Computed values

PBE+D3 run on beryllium carbide (Be₂C) (space group Fm3̄m, cubic) finished: computed minimum direct energy gap = 4.248 eV
PET-OMAD-S (machine-learned potential) run on LaAuSb₂ (space group P4/nmm, tetragonal) finished: elastic modulus C44 = 27.59 GPa, Poisson's ratio ν_H in the Hill approximation = 0.309, aggregate compressional wave velocity V_P = 3.377 km/s, aggregate shear-wave velocity V_S = 1.775 km/s, θ_D from the mean sound velocity = 201.3 K